Calculated properties

Within r²SCAN+U, As4 Ca3 Cr3 O16 in P2_1/c, #14 is found to have a volume of 13.7 Å³ per atom.

K3 O4 Zn2 in C2/c, #15 was studied in r2SCAN, where its volume equals 16.1 Å³ per atom.